First-principles data

Q: What does ωB97M-V/SMD//B3LYP-D4 give for the ninth transition state in the aqueous oxidation of the Ge-Si bond of Ge(OH)3-SiH3 (a cluster model of SiGe) by peracetic acid with HF (3 further explicit waters, etchant at 1 mol/L, its parts already together, multistep oxidation; at this point: Ge-O forms, O-O breaks and 3 H transfers)?
A: The Ge-Si Wiberg bond order (bond to the leaving group) is 0.12, the intrinsic atomic orbital charge on the central Ge is 1.01 e, the intrinsic atomic orbital charge on the leaving Si is 0.95 e and the Ge-O Wiberg bond order (forming bond) is 0.26.

Q: What does ωB97M-V/SMD//B3LYP-D4 give for the second transition state in the aqueous oxidation of the Ge-Si bond of Ge(OH)3-SiH3 (a cluster model of SiGe) by H2O2 with F⁻ (3 further explicit waters, etchant at 1 mol/L, its parts already together, multistep oxidation; at this point: Ge-Si breaks)?
A: The Ge-Si Wiberg bond order (bond to the leaving group) is 0.68, the intrinsic atomic orbital charge on the central Ge is 1.12 e and the intrinsic atomic orbital charge on the leaving Si is 0.76 e.

Task: estimate the ωB97M-V/SMD//B3LYP-D4 result for the transition state in the aqueous cleavage of the Ge-Si bond of Ge(SiH3)(OH)2-SiH3 (a cluster model of SiGe) by water (no further explicit waters, etchant at 1 mol/L, direct path with no adduct; at this point: Ge-O forms, Ge-Si breaks and H transfer).
Answer: Ge-Si Wiberg bond order (bond to the leaving group) 0.24, intrinsic atomic orbital charge on the central Ge 1.24 e, intrinsic atomic orbital charge on the leaving Si -0.20 e and Ge-O Wiberg bond order (forming bond) 0.45

Task: estimate the ωB97M-V/SMD//B3LYP-D4 result for the second transition state in the aqueous oxidation of the Ge-Si bond of Ge(OH)-Si at a corner of a ten-atom cage cut from silicon and capped with H, as on a (111) face, with Si elsewhere (a cluster model of SiGe) by peracetic acid (3 further explicit waters, etchant at 1 mol/L, multistep oxidation; at this point: Ge-O forms, Ge-Si breaks and O-O breaks).
Answer: Ge-Si Wiberg bond order (bond to the leaving group) 0.70, intrinsic atomic orbital charge on the central Ge 0.21 e, intrinsic atomic orbital charge on the leaving Si 0.63 e and Ge-O Wiberg bond order (forming bond) 0.15